Computed values

TiGe₂ deposited on β-Ga₂O₃ (001) was studied in r²SCAN, where its specific interfacial energy equals -0.49 J/m2. Within r2SCAN+rVV10, Ni₃Sn₄ (001)/CdTe (110) is found to have a shortest film–substrate distance of 2.51 Å and an interface dipole barrier of -0.09 eV. Within r2SCAN+rVV10, cubic NbN (100)/TiPtSn (100) is found to have a shortest film–substrate distance of 2.09 Å and an interface dipole barrier of -1.16 eV. Ni3B on InP(001) was studied in r2SCAN with HSE06 band edges (remark: this method failed its lab check), where its n-type Schottky barrier height equals 0.40 eV and its p-type Schottky barrier height equals 0.94 eV. TaS2 on GaSb(001) was studied in r2SCAN with HSE06 band edges (remark: this method failed its lab check), where its n-type Schottky barrier height equals 0.65 eV and its p-type Schottky barrier height equals -0.11 eV. Within r2SCAN+rVV10, ZnWO₄ (010)/ZnF₂ (100) is found to have a W_sep of 0.44 J/m2, a shortest film–substrate distance of 2.11 Å and an interface dipole barrier of -0.57 eV. In0.625Al0.375P/Ge on Ge(110) was studied in HSE06 + spin-orbit coupling (remark: this method failed a lab check: barrier for electrons), where its CBO (Ge relative to In₀.₆₂₅Al₀.₃₇₅P) equals -0.195 eV. tetragonal ZrO₂ (001)/SrRuO₃ (101) was studied in r2SCAN+rVV10 (remark: this method missed its lab check), where its electronic contribution to the film's out-of-plane dielectric constant equals 4.70. Pd₃Sn deposited on Ge (111) was studied in r²SCAN, where its specific interfacial energy equals -0.26 J/m2. Within r2SCAN+rVV10, As₂Se₃ (010)/rhombohedral GeTe (112̄0) is found to have a W_sep of 0.37 J/m2, a shortest film–substrate distance of 3.24 Å and an interface dipole barrier of -0.23 eV. Within r2SCAN+rVV10 with HSE06 band edges, a NiSi₂ (111)/BaSi₂O₅ (100) Schottky contact (remark: this method failed a lab check: a barrier's change between two metals on one substrate) is found to have an n-type Schottky barrier height of 4.84 eV and a p-type Schottky barrier height of 1.84 eV. Within r2SCAN with HSE06 band edges, Pt deposited on BeTe (110) (remark: this method failed a lab check: a barrier's change between two contacts on one III–V crystal; this method failed a lab check: a barrier's change between two nitrides or other such compounds on Si or Ge) is found to have an n-type Schottky barrier height of 2.09 eV and a p-type Schottky barrier height of 0.32 eV.